According to r2SCAN, Rb$_{2}$KMnH$_{6}$ in Fm$\bar{3}$m has an EFG V$_{zz}$ (H) of 0.87 ×10²¹ V/m², a η of the EFG at H of 0.21, an abs(C$_{Q}$) for H of 0.060 MHz and a position of the highest-frequency peak in the hydrogen NQR spectrum of 0.048 MHz.
According to r2SCAN+U, BaTi$_{2}$Nb$_{2}$O$_{6}$ in P4/mmm has an EFG V$_{zz}$ (Ba) of -2.02 ×10²¹ V/m², a η of the EFG at Ba of 0.00, an abs(C$_{Q}$) for Ba of 11.5 MHz, a position of the highest-frequency peak in the barium NQR spectrum of 5.77 MHz, an EFG V$_{zz}$ (Ti) of -4.89 ×10²¹ V/m² and a η of the EFG at Ti of 0.00.
At the r2SCAN+U level, VP$_{2}$O$_{6}$ in C2/c shows an EFG V$_{zz}$ (V) of 1.03 ×10²¹ V/m², a η of the EFG at V of 0.29, an abs(C$_{Q}$) for V of 1.30 MHz, a position of the highest-frequency peak in the vanadium NQR spectrum of 0.276 MHz, an EFG V$_{zz}$ (P) of -7.54 ×10²¹ V/m² and a η of the EFG at P of 0.28.
At the r2SCAN level, MgNiIr$_{2}$ in Cm shows an EFG V$_{zz}$ (Mg) of -1.32 ×10²¹ V/m², a η of the EFG at Mg of 0.45, an abs(C$_{Q}$) for Mg of 6.35 MHz, a position of the highest-frequency peak in the magnesium NQR spectrum of 1.84 MHz, an EFG V$_{zz}$ (Ni) of 1.72 ×10²¹ V/m² and a η of the EFG at Ni of 0.35.